Calculated properties

a-InGaZnO4 model prepared by cooling at 270 K/ps, O atom (bonded to 2 In and 2 Zn; 3.56 Å from the defect) at interstitial H (charge -1; as a hydroxyl; nearest metals Ga at 2.5 Å, In at 2.7 Å, Zn at 3.0 Å, In at 3.4 Å and In at 3.5 Å) by HSE06 on r2SCAN geometries (remark: such values missed their lab check; a learned potential made the glass; it may ionize in a larger cell; metals trap two of the electrons, and in HSE06 such forms are almost never as stable as charge +1) -> nuclear quadrupole coupling constant C_Q of ¹⁷O 2.18 MHz